| Crystal | Symmetry | Functional | Lowest Γ-point optical phonon frequency from a machine-learned potential (negative if imaginary) [1/cm] | MLIP highest zone-center phonon frequency without the non-analytical correction [1/cm] | Lowest phonon frequency at cell-doubling wavevectors from a machine-learning potential (negative if imaginary) [1/cm] | Frequency of the most unstable phonon mode with a machine-learned interatomic potential (negative, or 0 if all modes are stable) [1/cm] | Phonon ω_max (MLIP) [1/cm] | First moment of the normalised phonon DOS from a machine-learned potential [1/cm] |
|---|---|---|---|---|---|---|---|---|
| AcAlCl6 | C2 | PET-MAD, harmonic, on a structure that the potential relaxed and DFT didn't | 31 | 501 | 15 | 0 | 518 | 171 |